WCaO4 (P2/c)
functional: r2SCAN
G: 36.1 GPa
tensile modulus: 94.7 GPa
transverse contraction ratio: 0.31
mass density: 6.27 g/cm^3
hydrostatic bulk modulus: 63.2 GPa
universal anisotropy index (5G_V/G_R + K_V/K_R − 6): 5.4
lab value: WCaO4 (I41/a): Young's modulus 96 GPa; WCaO4 (scheelite, I41/a): density 6.1 g/cm³ (specific gravity); WCaO4 (tetragonal, I41/a): shear modulus 37.18 GPa (295 K, Hill average of measured adiabatic single-crystal elastic constants), Poisson's ratio 0.299 (293 K, Hill average of measured adiabatic single-crystal elastic constants), bulk modulus 77.28 GPa (295 K, Hill average of measured adiabatic single-crystal elastic constants)

Lu3GdS6 (P21/m)
functional: r2SCAN
density of states effective mass for electrons: 0.54 m0
effective density of states in the conduction band at 300 K: 9.9e+18 cm^-3
ΔE to next CB (same spin): 0.58 eV
energy of the opposite-spin conduction band minimum above the CBM: 0.19 eV
hole effective mass: 0.68 m0
m_h* (DOS): 0.91 m0